{"compound": "AgLaSn", "space_group": "P63/mmc", "system": "using the MgLaSn cell parameters", "method": "OFR2", "mean density of states in a window of roughly ±0.2 eV centred on E_F [states/eV per atom]": 0.493}
{"compound": "NiAu2CuSn2", "space_group": "Immm", "system": "uniaxial strain ε = +2.25% along [001]", "method": "AM05", "mean density of states in a window of roughly ±0.2 eV centred on E_F [states/eV per atom]": 0.431}
{"compound": "SnCd3SSe3", "space_group": "R3m", "method": "DFT-r2SCAN", "mean density of states in a window of roughly ±0.2 eV centred on E_F [states/eV per atom]": 0.099}
{"compound": "W2MnSe4Te2", "space_group": "P3m1", "method": "PBEsol+SOC", "remark": "not the ground state", "mean density of states in a window of roughly ±0.2 eV centred on E_F [states/eV per atom]": 0.330, "maximum local spin moment [Bohr magnetons]": 2.419, "magnitude of the largest atomic orbital magnetic moment [Bohr magnetons]": 0.114}